Calculations on CsRbPb₂STe₂ (Cm, no. 8) with LDA yield a m_h* (harmonic average over directions) of 1.075 m_0.
With LDA, we obtain for AgAlSiTe₃Se (P1, no. 1) (remark: doubtful) a m_h* (harmonic average over directions) of 0.322 m_0.
Calculations on SrCdAsI (R3̄m, no. 166) with r2SCAN+D3(BJ) yield a m_h* (harmonic average over directions) of 0.339 m_0.
Calculations on Zn2AsN3 (Cmc21) with r²SCAN yield a m_h* (harmonic average over directions) of 0.930 m_0.